In4IrNiSr2 [Amm2, #38] by r2SCAN -> principal EFG component Vzz at the Ni site -1.78 ×10²¹ V/m², nickel electric field gradient (EFG) asymmetry parameter 0.75, magnitude of the Ni quadrupole coupling constant 6.97 MHz, highest-frequency Ni NQR line 3.79 MHz
C17H14ClCuN5O2 [P-1, #2] by r2SCAN+rVV10 -> principal EFG component Vzz at the Cu site -11.0 ×10²¹ V/m², copper electric field gradient (EFG) asymmetry parameter 0.23, magnitude of the Cu quadrupole coupling constant 58.4 MHz, highest-frequency Cu NQR line 29.4 MHz, principal EFG component Vzz at the Cl site 12.9 ×10²¹ V/m², chlorine electric field gradient (EFG) asymmetry parameter 0.11
MgMnP [Pnma, #62] by r2SCAN -> principal EFG component Vzz at the Mg site -0.90 ×10²¹ V/m², magnesium electric field gradient (EFG) asymmetry parameter 0.33, magnitude of the Mg quadrupole coupling constant 4.31 MHz, highest-frequency Mg NQR line 1.27 MHz, principal EFG component Vzz at the Mn site 1.98 ×10²¹ V/m², manganese electric field gradient (EFG) asymmetry parameter 0.41
CaGe2O6Sn [C2/c, #15] by r2SCAN -> principal EFG component Vzz at the Ca site -4.93 ×10²¹ V/m², calcium electric field gradient (EFG) asymmetry parameter 0.01, magnitude of the Ca quadrupole coupling constant 4.87 MHz, highest-frequency Ca NQR line 1.04 MHz, principal EFG component Vzz at the Sn site -25.2 ×10²¹ V/m², tin electric field gradient (EFG) asymmetry parameter 0.14
Ge4La3Rh2 [C2/m, #12] by r2SCAN -> principal EFG component Vzz at the Rh site 5.18 ×10²¹ V/m², rhodium electric field gradient (EFG) asymmetry parameter 0.67
YScNi2Zn [Imm2] by r2SCAN -> principal EFG component Vzz at the Ni site 5.76 ×10²¹ V/m², nickel electric field gradient (EFG) asymmetry parameter 0.16, magnitude of the Ni quadrupole coupling constant 22.6 MHz, highest-frequency Ni NQR line 11.3 MHz, principal EFG component Vzz at the Zn site 8.02 ×10²¹ V/m², zinc electric field gradient (EFG) asymmetry parameter 0.59
GeNaO5Ta [C2/c, #15] by r2SCAN -> principal EFG component Vzz at the Na site 1.28 ×10²¹ V/m², sodium electric field gradient (EFG) asymmetry parameter 0.51, magnitude of the Na quadrupole coupling constant 3.22 MHz, highest-frequency Na NQR line 1.68 MHz, principal EFG component Vzz at the Ge site -1.91 ×10²¹ V/m², germanium electric field gradient (EFG) asymmetry parameter 0.76
Ni3Pt12Al [P4/mmm] by r2SCAN -> principal EFG component Vzz at the Al site -0.22 ×10²¹ V/m², aluminum electric field gradient (EFG) asymmetry parameter 0.00, magnitude of the Al quadrupole coupling constant 0.773 MHz, highest-frequency Al NQR line 0.232 MHz
MnO9V3 [C2/c, #15] by r2SCAN+U -> principal EFG component Vzz at the Mn site -2.77 ×10²¹ V/m², manganese electric field gradient (EFG) asymmetry parameter 0.48, magnitude of the Mn quadrupole coupling constant 22.1 MHz, highest-frequency Mn NQR line 6.37 MHz
InRh3S2Sn [R-3m, #166] by r2SCAN -> principal EFG component Vzz at the Rh site 2.17 ×10²¹ V/m², rhodium electric field gradient (EFG) asymmetry parameter 0.05, principal EFG component Vzz at the In site 18.7 ×10²¹ V/m², indium electric field gradient (EFG) asymmetry parameter 0.00, magnitude of the In quadrupole coupling constant 349 MHz, highest-frequency In NQR line 58.1 MHz
CrRhSe4 [C2/m, #12] by r2SCAN+rVV10 -> principal EFG component Vzz at the Cr site 1.21 ×10²¹ V/m², chromium electric field gradient (EFG) asymmetry parameter 0.51, magnitude of the Cr quadrupole coupling constant 4.37 MHz, highest-frequency Cr NQR line 2.28 MHz, principal EFG component Vzz at the Rh site -1.33 ×10²¹ V/m², rhodium electric field gradient (EFG) asymmetry parameter 0.98
MnPRb [P4/nmm, #129] by r2SCAN+rVV10 -> principal EFG component Vzz at the Rb site 0.118 ×10²¹ V/m², rubidium electric field gradient (EFG) asymmetry parameter 0.00, magnitude of the Rb quadrupole coupling constant 0.380 MHz, highest-frequency Rb NQR line 0.190 MHz, principal EFG component Vzz at the Mn site 2.99 ×10²¹ V/m², manganese electric field gradient (EFG) asymmetry parameter 0.00
C2H6OSe [P-1] by r2SCAN+rVV10 -> principal EFG component Vzz at the O site 19.0 ×10²¹ V/m², oxygen electric field gradient (EFG) asymmetry parameter 0.15, magnitude of the O quadrupole coupling constant 11.8 MHz, highest-frequency O NQR line 3.52 MHz, principal EFG component Vzz at the Se site -34.6 ×10²¹ V/m², selenium electric field gradient (EFG) asymmetry parameter 0.37
Br8Cu2NaU [P-1, #2] by r2SCAN+U -> principal EFG component Vzz at the Na site -0.38 ×10²¹ V/m², sodium electric field gradient (EFG) asymmetry parameter 0.39, magnitude of the Na quadrupole coupling constant 0.957 MHz, highest-frequency Na NQR line 0.490 MHz, principal EFG component Vzz at the Cu site 9.67 ×10²¹ V/m², copper electric field gradient (EFG) asymmetry parameter 0.26
C5Nb6O [C2/m, #12] by r2SCAN -> principal EFG component Vzz at the O site -0.90 ×10²¹ V/m², oxygen electric field gradient (EFG) asymmetry parameter 0.81, magnitude of the O quadrupole coupling constant 0.556 MHz, highest-frequency O NQR line 0.152 MHz
CaGa3Sr2Zn4 [P-4m2, #115] by r2SCAN -> principal EFG component Vzz at the Sr site 3.02 ×10²¹ V/m², strontium electric field gradient (EFG) asymmetry parameter 0.63, magnitude of the Sr quadrupole coupling constant 22.3 MHz, highest-frequency Sr NQR line 3.59 MHz, principal EFG component Vzz at the Ca site 2.51 ×10²¹ V/m², calcium electric field gradient (EFG) asymmetry parameter 0.00
MnSb2Se6Tl3 [C2/m, #12] by r2SCAN+rVV10 -> principal EFG component Vzz at the Mn site 0.05 ×10²¹ V/m², manganese electric field gradient (EFG) asymmetry parameter 0.11, magnitude of the Mn quadrupole coupling constant 0.377 MHz, highest-frequency Mn NQR line 0.113 MHz, principal EFG component Vzz at the Sb site 0.18 ×10²¹ V/m², antimony electric field gradient (EFG) asymmetry parameter 0.36
Sr2UPuO6 [P21/c] by r2SCAN+U -> principal EFG component Vzz at the Sr site -5.75 ×10²¹ V/m², strontium electric field gradient (EFG) asymmetry parameter 0.59, magnitude of the Sr quadrupole coupling constant 42.4 MHz, highest-frequency Sr NQR line 6.86 MHz
CsGdHgTe3 [Cmcm, #63] by r2SCAN+rVV10 -> principal EFG component Vzz at the Cs site 3.01 ×10²¹ V/m², cesium electric field gradient (EFG) asymmetry parameter 0.17, magnitude of the Cs quadrupole coupling constant 0.250 MHz, highest-frequency Cs NQR line 0.053 MHz, principal EFG component Vzz at the Gd site 7.01 ×10²¹ V/m², gadolinium electric field gradient (EFG) asymmetry parameter 0.28
(NS2)(AsF6) [C2/m] by r2SCAN+rVV10 -> principal EFG component Vzz at the As site -0.96 ×10²¹ V/m², arsenic electric field gradient (EFG) asymmetry parameter 0.17, magnitude of the As quadrupole coupling constant 7.20 MHz, highest-frequency As NQR line 3.62 MHz, principal EFG component Vzz at the N site -0.64 ×10²¹ V/m², nitrogen electric field gradient (EFG) asymmetry parameter 0.42
O9P3Sn [P312, #149] by r2SCAN -> principal EFG component Vzz at the P site -6.79 ×10²¹ V/m², phosphorus electric field gradient (EFG) asymmetry parameter 0.85
F5ScZn [C2/c, #15] by r2SCAN -> principal EFG component Vzz at the Zn site -7.14 ×10²¹ V/m², zinc electric field gradient (EFG) asymmetry parameter 0.06, magnitude of the Zn quadrupole coupling constant 21.1 MHz, highest-frequency Zn NQR line 6.31 MHz, principal EFG component Vzz at the Sc site 3.33 ×10²¹ V/m², scandium electric field gradient (EFG) asymmetry parameter 0.60
C14H11NO2S [P-1, #2] by r2SCAN+rVV10 -> principal EFG component Vzz at the N site 7.54 ×10²¹ V/m², nitrogen electric field gradient (EFG) asymmetry parameter 0.73, magnitude of the N quadrupole coupling constant 3.73 MHz, highest-frequency N NQR line 3.48 MHz, principal EFG component Vzz at the S site 3.78 ×10²¹ V/m², sulfur electric field gradient (EFG) asymmetry parameter 0.22
Ni12Sb3Sn [P4/mmm, #123] by r2SCAN -> principal EFG component Vzz at the Sn site -0.27 ×10²¹ V/m², tin electric field gradient (EFG) asymmetry parameter 0.00
As4Hf3Ni4 [I-42m, #121] by r2SCAN -> principal EFG component Vzz at the Ni site -2.31 ×10²¹ V/m², nickel electric field gradient (EFG) asymmetry parameter 0.39, magnitude of the Ni quadrupole coupling constant 9.04 MHz, highest-frequency Ni NQR line 4.63 MHz
KLaTe4 [P4/nbm] by r2SCAN+rVV10 -> principal EFG component Vzz at the K site -0.27 ×10²¹ V/m², potassium electric field gradient (EFG) asymmetry parameter 0.00, magnitude of the K quadrupole coupling constant 0.396 MHz, highest-frequency K NQR line 0.198 MHz, principal EFG component Vzz at the La site 1.81 ×10²¹ V/m², lanthanum electric field gradient (EFG) asymmetry parameter 0.00
Cs4Pa3US12 [Im-3m] by r2SCAN+rVV10 -> principal EFG component Vzz at the Cs site -0.33 ×10²¹ V/m², cesium electric field gradient (EFG) asymmetry parameter 0.00, magnitude of the Cs quadrupole coupling constant 0.028 MHz, highest-frequency Cs NQR line 0.006 MHz
AcInO6Te [P-31c, #163] by r2SCAN -> principal EFG component Vzz at the Te site 1.53 ×10²¹ V/m², tellurium electric field gradient (EFG) asymmetry parameter 0.00, principal EFG component Vzz at the O site 10.1 ×10²¹ V/m², oxygen electric field gradient (EFG) asymmetry parameter 0.54, magnitude of the O quadrupole coupling constant 6.26 MHz, highest-frequency O NQR line 1.79 MHz
CdI2-type GeI2 [P-3m1] by r2SCAN+rVV10 -> principal EFG component Vzz at the Ge site 0.43 ×10²¹ V/m², germanium electric field gradient (EFG) asymmetry parameter 0.00, magnitude of the Ge quadrupole coupling constant 2.03 MHz, highest-frequency Ge NQR line 0.339 MHz, principal EFG component Vzz at the I site 1.05 ×10²¹ V/m², iodine electric field gradient (EFG) asymmetry parameter 0.00
MgO10P2V2 [P21/c, #14] by r2SCAN+U -> principal EFG component Vzz at the Mg site -0.95 ×10²¹ V/m², magnesium electric field gradient (EFG) asymmetry parameter 0.43, magnitude of the Mg quadrupole coupling constant 4.60 MHz, highest-frequency Mg NQR line 1.33 MHz, principal EFG component Vzz at the V site 6.96 ×10²¹ V/m², vanadium electric field gradient (EFG) asymmetry parameter 0.26
FeLaNi4 [P-6m2, #187] by r2SCAN -> principal EFG component Vzz at the La site 4.46 ×10²¹ V/m², lanthanum electric field gradient (EFG) asymmetry parameter 0.00, magnitude of the La quadrupole coupling constant 22.2 MHz, highest-frequency La NQR line 4.76 MHz, principal EFG component Vzz at the Fe site -9.85 ×10²¹ V/m², iron electric field gradient (EFG) asymmetry parameter 0.00
PbMg3(CO3)4 [R32] by r2SCAN -> principal EFG component Vzz at the Pb site -10.1 ×10²¹ V/m², lead electric field gradient (EFG) asymmetry parameter 0.00, principal EFG component Vzz at the Mg site 0.41 ×10²¹ V/m², magnesium electric field gradient (EFG) asymmetry parameter 0.08, magnitude of the Mg quadrupole coupling constant 1.99 MHz, highest-frequency Mg NQR line 0.596 MHz